First-principles data

Formula  Space group  Theory  Remark  ΔHf [eV per atom]
Pb4SSe3  Pmmm  r²SCAN+SOC  -  -0.56
BaGaMgSn2  I-4m2  PBEsol  -  -0.45
AuBr6Cs2Cu  I4/mmm  r2SCAN  -  -1.20
GaInMgSe2Te2  C2  vdW-DF  -  -0.70
Li2TaNbO6  Imm2  HSE06  -  -2.64
Ga2SiZr  P4/mmm  PBEsol  -  -0.41
Al3Mg2Rh  R-3m  PBEsol  -  -0.41
AuNi3  Pm-3m  RPA@PBEsol  doubtful: it includes the strain energy of another functional's geometry  0.05
CoPtSi2  P21  rSCAN  doubtful: it includes the strain energy of another functional's geometry  -0.34
Zr2NbC  P-6m2  BEEF-vdW  -  -0.38
GeTiZr  P-62m  optB88-vdW  -  -0.73
Bi3IO4  P4/mmm  r2SCAN  -  -1.25